crystal, symmetry, functional, result
Li3Fe2O5, "C2/c, #15", "PBEsol+DMFT at 600 K, paramagnetic", largest instantaneous local moment along one axis by DMFT 4.65 μB; paramagnet's largest lasting local moment along one axis by DMFT 4.61 μB; gap of the paramagnet by DMFT 0.0 eV
BiCu3O6, Cmmm, "r²SCAN+DMFT at 600 K, paramagnetic", largest instantaneous local moment along one axis by DMFT 0.93 μB; paramagnet's largest lasting local moment along one axis by DMFT 0.41 μB; paramagnet's gap by DMFT 0.0 eV
Mg4VO5, "I4/m, #87", "PBEsol+DMFT at 600 K, paramagnetic", largest instantaneous local moment along one axis by DMFT 2.99 μB; paramagnet's largest lasting local moment along one axis by DMFT 2.92 μB; gap of the paramagnet by DMFT 3.5 eV